{"compound": "Sc2TaW5Re", "space_group": "I4mm", "method": "r2SCAN", "compression modulus [GPa]": 166}
{"compound": "Cs3O(PF6)", "space_group": "P4/mbm", "method": "r2SCAN+rVV10", "compression modulus [GPa]": 25}
{"compound": "Ba2AgIn3", "space_group": "Cm", "method": "r2SCAN", "compression modulus [GPa]": 34}
{"compound": "WTaBC", "space_group": "Cmcm", "method": "PBEsol", "compression modulus [GPa]": 349}
{"compound": "NaNi2SnTe2", "space_group": "P63/mmc", "method": "r2SCAN", "compression modulus [GPa]": 55}
{"compound": "AuPd", "space_group": "I4_1/amd", "method": "r2SCAN", "compression modulus [GPa]": 169}
{"compound": "Al2Cu2Te3S", "space_group": "C2", "method": "r2SCAN+rVV10", "compression modulus [GPa]": 65}
{"compound": "Cu2Ni3Sc", "space_group": "R3m", "method": "r2SCAN", "compression modulus [GPa]": 165}
{"compound": "HfGe", "space_group": "Cmcm", "method": "r2SCAN", "compression modulus [GPa]": 136}
{"compound": "MgSbF5", "space_group": "P2_1/c", "method": "r2SCAN", "compression modulus [GPa]": 48}
{"compound": "Ru2Ba5O9I2", "space_group": "R-3m", "method": "r2SCAN+rVV10", "compression modulus [GPa]": 47}
{"compound": "orthorhombic InS", "space_group": "Pnnm", "method": "r2SCAN+rVV10", "compression modulus [GPa]": 34}
{"compound": "Pd4Zr4Sc3", "space_group": "I4/mmm", "method": "r2SCAN", "compression modulus [GPa]": 109}
{"compound": "Fe4Co5", "space_group": "I4/mmm", "method": "r2SCAN", "compression modulus [GPa]": 196}
{"compound": "Cu12Bi12EuSr11S36", "space_group": "Pm", "method": "r2SCAN", "compression modulus [GPa]": 51}
{"compound": "Zr2Ti2C3", "space_group": "C2/m", "method": "r2SCAN", "compression modulus [GPa]": 186}
{"compound": "Ga4W", "space_group": "Im-3m", "method": "r2SCAN", "compression modulus [GPa]": 105}
{"compound": "Ba3Bi2O", "space_group": "Cmcm", "method": "r2SCAN+rVV10", "compression modulus [GPa]": 33}
{"compound": "VNb2Se4", "space_group": "P2_1/m", "method": "r2SCAN", "compression modulus [GPa]": 66}
{"compound": "GaCl3", "space_group": "P-31m", "method": "r2SCAN+rVV10", "compression modulus [GPa]": 21}
{"compound": "Ti6Al4Na2RbN13", "space_group": "P3m1", "method": "r2SCAN+rVV10", "compression modulus [GPa]": 175}
{"compound": "WReAlSi3", "space_group": "Amm2", "method": "r2SCAN", "compression modulus [GPa]": 229}
{"compound": "V3TiAl2O8", "space_group": "R-3m", "method": "r2SCAN", "compression modulus [GPa]": 213}
{"compound": "GeTe", "space_group": "Pnma", "method": "r2SCAN+rVV10", "compression modulus [GPa]": 25, "measured": "GeTe (R3m): bulk modulus 49.9 GPa"}